DFT results

DFT-HSE06 gives a (10-10) film of Sr2Pt3Zn6 (about 13 Å thick (on the ordered crystal's own axes), with Au for the outermost Pt) a density of electronic states g(E) within roughly 0.2 eV on either side of the Fermi level of 0.355 states/eV per atom.
r2SCAN+rVV10 gives the Zr2NiAsP (11-20) surface (P6_3/mmc) (5.7 Å film) a density of electronic states g(E) within roughly 0.2 eV on either side of the Fermi level of 0.609 states/eV per atom.
BEEF-vdW predicts that an ultrathin sheet of TaSn2S6 (C2/m) (2 layers) has a density of electronic states g(E) within roughly 0.2 eV on either side of the Fermi level of 0.188 states/eV per atom.
HISS predicts that the Mn2Zn5 (110) surface (C2/c) (8.6 Å film) (remark: not the ground state) has a density of electronic states g(E) within roughly 0.2 eV on either side of the Fermi level of 0.306 states/eV per atom and a highest spin moment of any atom of 4.486 Bohr magnetons.